Task: estimate the HSE06@PBE result for the (110) surface of NaLiSe (space group F-43m) (9.2 Å film) (remark: doubtful: the cells may differ in a second way, such as a distortion that only some of them made, so their differences needn't come from the stated change).
Answer: CBM depth below vacuum 1.90 eV

Q: What does r2SCAN give for an ultrathin sheet of ordered InSe$_{0.5}$S$_{0.5}$ (remark: doubtful)?
A: The CBM depth below vacuum is 4.53 eV.

Experiment gives AlN (wurtzite, P63mc) an electron affinity of 1.9 eV (298 K).
Q: What does LDA give for a zinc-blende aluminum nitride(110) slab (9.3-Å-thick slab)?
A: The CBM depth below vacuum is 3.05 eV.

Q: What does PBEsol give for the (110) surface of ThSiO4 (space group I41/amd) (5.0 Å film)?
A: The CBM depth below vacuum is 2.99 eV.